At the HSE level, the (010) surface of Na3Sr2CaSb2Bi (Amm2) (20.9 Å film) shows a theoretical band gap E$_g$ of 0.86 eV.

According to GGA-PBEsol, SrCa$_2$Zn$_2$(100) surface (Cmmm) (film thickness 8.8 Å) (remark: doubtful) has a density of states within about 0.2 eV of the Fermi energy of 1.001 states/eV per atom.